{"formula": "cubic Laves phase ThRu₂", "case": "under biaxial strain of +2% in the (001) plane", "xc": "r2SCAN", "density ρ [g cm⁻³]": 12.92, "avg. NN distance rNN [angstrom]": 2.814, "shortest Th nearest-neighbour distance [angstrom]": 3.085, "maximum distance from Th to its first-shell neighbors [angstrom]": 3.312, "relative change in the (001) interplanar spacing [%]": -3.575}
{"formula": "orthorhombic Hf1 N2 Nb1", "sg": "Ama2, No. 40", "xc": "PBE", "density ρ [g cm⁻³]": 11.05, "avg. NN distance rNN [angstrom]": 2.235, "lattice constant a [angstrom]": 5.511, "lattice parameter b [angstrom]": 10.63, "lattice constant c [angstrom]": 6.143}